{"compound": "Al/Ru-terminated RuAl(110) with adsorbed CHNH", "method": "r2SCAN+rVV10//rev-vdW-DF2", "remark": "the same calculation in rev-vdW-DF2 missed its lab check; the slab's lower magnetic state isn't used", "E_f [CH4(g)/NH3(g)/H2(g) reference] [eV]": 0.67}
{"compound": "bare Ge(100) in the p(2×2) buckled-dimer reconstruction", "system": "B atom (bonded to 3 Cl, and to Ge of the surface) of intact adsorbed BCl3, 0.78 nm⁻² coverage", "method": "r2SCAN ΔSCF on r2SCAN+rVV10 geometries", "remark": "not checked against measurements; partly dissociated, with a bond stretched by over 18%; at best metastable, as a reacted form is lower", "B 1s XPS shift due to initial-state effects, relative to B with 3 bonded Cl neighbors in BCl3 vapor [eV]": -1.06}
{"compound": "layered hexagonal (held flat) AlN with Mg on 18.8% of the cation sites and compensating vacancies on 6.25% of the N sites", "system": "stress-free, one quasi-random Al39Mg9N45 cell", "method": "r2SCAN+rVV10", "remark": "not checked against measurements", "lattice parameter a [Å]": 3.353, "unit-cell edge c [Å]": 4.167}
{"compound": "one adsorbed H atom on an Al(100) substrate", "method": "r2SCAN+rVV10", "nearest-neighbour distance to Al at the saddle point for the most facile hop [Å]": 1.60, "height above the topmost atom of the clean surface at the saddle point of the lowest-barrier hop [Å]": 1.52, "magnitude of the adatom's Hirshfeld spin moment at the transition state of the lowest-barrier hop [Bohr magnetons]": 0.00}
{"compound": "Zn(C2H5)2 on Ir(111) in the presence of preadsorbed acac (3.1 ligands/nm²)", "system": "1.61 nm² cell, acac: acetylacetonate", "method": "r2SCAN+rVV10//rev-vdW-DF2", "remark": "the same calculation in rev-vdW-DF2 missed its lab check on clean surfaces; it may split as it lands; the layer has a lower arrangement that the search missed; the search may have missed a lower arrangement of the layer", "adsorption energy, with more negative values meaning stronger binding [eV]": -0.54}
{"compound": "α-Al2O3(0001) surface without adsorbates", "system": "band of the Hf-O stretch of O bonded to Al and Hf (mixed with the antisymmetric Al-O stretch of O bonded to three Al and Hf; Al-O stretch of O bonded to three Al and Hf; one mode per cell) at the reacting site after the step HfCl3* → HfCl2* + Cl* (earlier: HfCl4 dissociates at its bond to Cl), cell area 1.4 nm²", "method": "rev-vdW-DF2", "remark": "not checked against measurements; other bonds also changed, which the equation doesn't show; the product may have lower forms; less sure, as it couples to atoms that were held", "infrared intensity per cell for polarization perpendicular to the surface [km/mol]": 72}
{"compound": "hydrogenated amorphous silicon, with 10% H (modelled as H12Si108)", "system": "reaction Si-H + NH3 → Si-NH2 + H2 of one molecule with one Si-H bond, at one 1.5 Å bond picked as typical, with the attacked Si bonded to H at 1.50, Si at 2.30, Si at 2.32 and Si at 2.32 Å, and the leaving H to 1 Si, with the molecule beside it, before it reacts", "method": "r2SCAN+rVV10", "remark": "a learned potential made the glass; other bonds change too", "Bader charge on the attacked Si atom [e]": 0.74, "QTAIM charge of the leaving H atom [e]": -0.66, "Bader charge of the nitrogen from the molecule [e]": -1.35, "partial charge (Bader) on the transferred H [e]": 0.44}
{"compound": "amorphous In-Ga-Zn-O (In:Ga:Zn = 1:4:1)", "system": "O atom (bonded to 1 In and 2 Ga; 3.40 Å from the defect) at an O vacancy holding one H (charge +1; as H on metal; the missing O was bonded to 2 Ga and 1 Zn; nearest metals Zn at 1.6 Å, Ga at 1.7 Å, Ga at 3.1 Å, Ga at 3.1 Å and Ga at 3.3 Å)", "method": "LAK on r2SCAN geometries", "remark": "such values missed their lab check; a learned potential made the glass", "¹⁷O C_Q [MHz]": 3.34}
{"compound": "hydrogen-terminated Si(001)-2×1 surface with an in-plane strain of −3.0%", "system": "neutral S atom on Si's site, 2.22 nm² supercell", "method": "r2SCAN+rVV10", "remark": "a carrier lies partly on the slab's underside", "mean length of the S atom's bonds to the host (in the fourth atomic layer (under a dimer row)) [Å]": 2.39, "mean length of the S atom's bonds to the host (in the sixth atomic layer) [Å]": 2.41, "mean length of the S atom's bonds to the host (in the ninth atomic layer) [Å]": 2.41}
{"compound": "adsorbate-free Mo (110) facet", "system": "Ni atom (bonded to 3 C, and to 4 Mo of the surface) of intact adsorbed NiCp2, 0.89 nm⁻² coverage", "method": "r2SCAN ΔSCF on r2SCAN+rVV10 geometries", "remark": "its lab check passed, but had no case like this; partly dissociated, with a bond stretched by over 18%; its calibration, in a metal, may not carry over; at best metastable, as a reacted form is lower; less sure for a transition metal in a compound", "Ni 2p3/2 binding energy (referenced to the Fermi level, calibrated to one measured line) [eV]": 852.76}
{"compound": "amorphous In-Ga-Zn-O (In:Ga:Zn = 3:1:1)", "system": "O atom (bonded to 3 In and 1 Zn; 3.36 Å from the defect) at interstitial H (charge -1; as a hydroxyl; nearest metals Zn at 2.6 Å, In at 2.9 Å, In at 2.9 Å, Ga at 3.0 Å and In at 3.1 Å)", "method": "LAK on r2SCAN geometries", "remark": "such values missed their lab check; a learned potential made the glass; it may ionize in a larger cell; metals trap two of the electrons, and in HSE06 such forms are almost never as stable as charge +1", "¹⁷O C_Q [MHz]": -1.95}
{"compound": "β-gallium(III) oxide", "system": "Ba_{Ga} center, tetrahedral Ga position, defect charge -1, defect conc. 1E20/cm³, carrier–phonon scattering omitted", "method": "HSE06 (partly with r2SCAN force constants) + T-matrix and Boltzmann transport", "remark": "the same calculation in r2SCAN missed its lab check on dopants that give free carriers", "mode-averaged phonon scattering rate at 1.5 THz due solely to defect-induced mass disorder [ns⁻¹]": 0.49, "mode-averaged phonon scattering rate at 2 THz due solely to defect-induced mass disorder [ns⁻¹]": 2.5, "mode-averaged phonon scattering rate at 3 THz due solely to defect-induced mass disorder [ns⁻¹]": 28, "mode-averaged phonon scattering rate at 4 THz due solely to defect-induced mass disorder [ns⁻¹]": 34, "mode-averaged phonon scattering rate at 6 THz due solely to defect-induced mass disorder [ns⁻¹]": 22}
{"compound": "gaseous CoO(OH)2", "system": "name: dihydroxooxocobalt", "method": "binary-encounter-Bethe (BEB) theory on G0W0 levels//ωB97X-D3(BJ)", "remark": "not checked against measurements", "maximum total electron-impact ionization cross section [Å²]": 8.94, "electron energy E_max at peak ionization cross section [eV]": 106}
{"compound": "alpha-quartz SiO2", "space_group": "P3221", "system": "Zr on Si's site next to interstitial Na, charge 0, spin 1/2, about C1 symmetry, nucleus: Zr with 4 O at 1.97 to 2.06 Å, part of the defect and with the most spin", "method": "r2SCAN on HSE06 geometries", "remark": "hardly checked against measurements for such a metal; this charge is never the stable one; much of the isotropic part may be the PAW potential's error; the isotropic part is numerically unsure by about 3 MHz; the orbital term is left out, and may be large; the isotropic part lacks core polarization; in a test radical the isotropic part was over 25% off the all-electron value", "isotropic hyperfine parameter a for zirconium-91 [MHz]": -200}
{"compound": "bare (110)-oriented W", "system": "band of the C-H stretch of CH3 bonded to N (the lower in wavenumber of 2 such; 2 modes per cell) at the reacting site after the step SiMe3(NMe2) → SiMe3* + NMe2*, cell area 1.1 nm²", "method": "DFT (PBEsol)", "remark": "the product may have lower forms", "average length of the stretching bonds [Å]": 1.119}
{"compound": "the reaction Al(CH3)* → Al* + CH3* on Pt(111)", "method": "optB88-vdW//rev-vdW-DF2", "remark": "this method puts whole depositions too far uphill", "energy of reaction with all species adsorbed separately [eV]": 0.58}
{"compound": "gaseous W(C9H14Si)2 (C9H14Si has SMILES C[Si](C)(C)c1ccccc1)", "system": "from the crystal with space group P212121, 4 formula units per primitive cell, hypothetical packing copied from the Cr analogue", "method": "r2SCAN on geometries relaxed in each spin", "energy difference E(S = 1) minus E(S = 0) [kJ/mol]": 111}
{"compound": "cleavage of MoOCl4* into MoOCl3* + Cl* on a tetragonal MoSi2(112) slab terminated by Si and pre-covered by 3.2 N(CH3)2 per nm²", "system": "surface cell area 1.24 nm²", "method": "rev-vdW-DF2", "remark": "this method missed its lab check on clean surfaces' barriers; the barrier may be too high, as the path starts above the reactants' lowest state; the surface itself rearranges", "transition-state energy relative to the adsorbed reactant [eV]": 0.26, "transition-state energy referenced to the vapour-phase reactant [eV]": -2.32, "transition-state destabilization relative to the clean surface, both energies referenced to the gas (positive = less stable) [eV]": 0.40}
{"compound": "[Ce(C4H4O5)(H2O)6]⁺ in aqueous solution", "system": "tricapped trigonal prismatic, doublet, ligand bound by 1 alcohol OH and 2 carboxyl O, protonated at coordinated alcohol O; ligand, in any protonation state: L-malate", "method": "ωB97M-V/SMD//B3LYP-D4 with no outer waters", "minimum WBI of the Ce–O bonds to the ligand's carboxyl donor atoms": 0.40, "highest Wiberg bond index for coordination of the ligand's carboxyl oxygen to cerium": 0.43, "Wiberg bond order from Ce to the ligand's alcohol OH": 0.28, "minimum cerium–water Wiberg bond index": 0.26, "maximum cerium–water bond order (Wiberg)": 0.28}
{"compound": "bare monoclinic HfO2(001)", "system": "Cl atom (bonded to Si, and to 2 Hf of the surface; one of 2 alike) of intact adsorbed SiCl4, coverage 0.95 per nm²", "method": "PBEsol ΔSCF on r2SCAN+rVV10 geometries", "remark": "not checked against measurements; the surface is metastable, as it has a lower form; at best metastable, as a reacted form is lower", "Cl 2p3/2 binding energy shift relative to Cl bonded to Si in gas-phase SiCl4 [eV]": -2.01}
{"compound": "the gas-phase protolysis Pt(MeCp)(CH3)3 + CH3SH → Pt(CH3S)(CH3)3 + MeCpH", "system": "MeCpH: 1-methylcyclopentadiene", "method": "r2SCAN-D4//ωB97X-D3(BJ)", "remark": "the same calculation in ωB97M-V missed its lab check on activation energies; the saddle lies below the separated products; part of the path wasn't followed, so the barrier may be higher", "singlet TS enthalpy relative to isolated reactants (T = 298 K) [kJ/mol]": 8.3}
{"compound": "amorphous In-Ga-Zn oxide (In:Ga:Zn = 4:1:1)", "system": "O atom (bonded to 4 In; 3.57 Å from the defect) at an O vacancy (charge +2; the missing O was bonded to 3 In and 1 Ga; nearest metals Ga at 2.3 Å, In at 2.6 Å, In at 2.6 Å, In at 2.6 Å and Zn at 2.7 Å)", "method": "r2SCAN meta-GGA", "remark": "not checked against measurements; a learned potential made the glass; without the cell's charged background, about 0.2 eV higher per unit of positive charge; with the core hole its sign may differ", "initial-state oxygen 1s core-electron binding energy minus its mean value in the film without defects [eV]": 0.02, "initial-state O 1s core-level binding energy shift relative to the same atom in the defect-free structure [eV]": 0.20}
{"compound": "gas-phase reaction RuBr3 → RuBr2 + Br", "method": "a collision-limit estimate on CCSD(T)//PBE0-D3(BJ)", "remark": "not checked against measurements; spin-orbit coupling is treated only roughly; the program warned about an electronic state", "upper limit of log10 k∞ (k∞ in s⁻¹) at 200 °C": -6.0, "upper limit of log10 k∞ (k∞ in s⁻¹) at 300 °C": -2.3, "upper limit of log10 k∞ (k∞ in s⁻¹) at 400 °C": 0.3}
{"compound": "antiparallel bilayer of H-WTe2 on PtS2 in AbC CbC stacking", "system": "site letters run upward, cations lowercase and anions uppercase, layers constrained to equal in-plane lattice constants", "method": "optB86b-vdW", "remark": "not checked against measurements; sensitive to the choice of valence shells", "energy relative to AbC AcA stacking [meV per unit cell]": 113.15, "interlayer distance between facing atomic planes [Å]": 3.877}